Within r2SCAN+rVV10//rev-vdW-DF2, the reaction H2* + F* → HF* + H* on Mo(321) precovered with 10.8 F per nm² (1.11 nm² cell) (remark: the same calculation in rev-vdW-DF2 missed its lab check on clean surfaces' barriers) is found to have an E_TS − E_IS, with the reactants adsorbed separately as the initial state of 0.94 eV and a reverse reaction barrier with respect to separately adsorbed products of 0.65 eV.

Within optB88-vdW//rev-vdW-DF2, the reaction Ru(C6H6)(chd)* + O* → Ru(cyclo[CCHCHCHCHCH])(chd)* + OH* on Ru(0001) precovered with 7.5 O per nm² (1.59 nm² cell, chd: 1,3-cyclohexadiene) (remark: the same calculation in rev-vdW-DF2 missed its lab check on clean surfaces' barriers; a lower path, on which other bonds change too, may exist) is found to have an E_TS − E_IS, with the reactants adsorbed separately as the initial state of 1.41 eV.

Within optB88-vdW//rev-vdW-DF2, the reaction WCl5* + AlH3Cl* → WHCl5* + AlH2Cl* on W(110) (remark: the same calculation in rev-vdW-DF2 missed its lab check; the path's real top is probably higher; only an estimate, as no saddle converged; the top lies below the separated reactants or products) is found to have an E_TS − E_IS, with the reactants adsorbed separately as the initial state of 0.82 eV.

the reaction Ni(tmeda)Cl* + AlH(CH3)2Cl* → NiH(tmeda)Cl* + Al(CH3)2Cl* on Al-terminated Ni2Al3(10-11) (tmeda: tetramethylethylenediamine) was studied in optB88-vdW//rev-vdW-DF2 (remark: the same calculation in rev-vdW-DF2 missed its lab check; the barrier may be far too high, as the path may not begin at the reactant's lowest pose), where its E_TS − E_IS, with the reactants adsorbed separately as the initial state equals 1.05 eV.